[r2SCAN+rVV10] SrCd5Cl12 (C2/m): hole effective mass along c = 4.7 m_0, hole effective mass along a* = 8.8 m_0, m*h,b = 10 m_0
[r2SCAN+rVV10] Sb3O2F5 (P2/c): m*h,b = 6.8 m_0, effective mass of holes at 3° to the c-axis = 8.7 m_0
[r2SCAN+rVV10] C15H13ClN2O3 (#2): hole effective mass along a direction 9° from [110] = 2.1 m_0, hole effective mass along a direction 17° from [1−1−1] = 4.3 m_0, hole effective mass at 20° from the c* axis = 7.6 m_0
[r2SCAN+U] CoPtF6 (#148): hole effective mass in the ab plane = 12 m_0, hole effective mass along c = 7.5 m_0